Simulation summary

At the r²SCAN+rVV10 level, Cs2Pd2ThTe4 (C2/m) shows a bare conduction-electron plasma energy Ep of 1.62 eV, a minimum unscreened plasma energy over polarizations of 0.38 eV, a lowest volume plasmon energy Ep of 10.01 eV, a solar absorptance at zero transmittance of 72 %, a light transmittance τv of a 10 nm layer of 53 % and a hyperbolic window width of 0.20 eV.

At the r²SCAN+rVV10 level, Ta2CTe2 (#164) shows a bare conduction-electron plasma energy Ep of 2.64 eV, a minimum unscreened plasma energy over polarizations of 1.02 eV, a lowest volume plasmon energy Ep of 20.26 eV, a solar absorptance at zero transmittance of 52 %, a light transmittance τv of a 10 nm layer of 39 % and a hyperbolic window width of 0.00 eV.